a search for surface states (r2SCAN) gives ZnAl₄As₄Te in Cmc2₁, orthorhombic a semilocal-DFT surface bandgap of 1.76 eV.

a search for surface states (r2SCAN) gives benitoite-type BaSi₄O₉ a semilocal-DFT surface bandgap of 4.13 eV.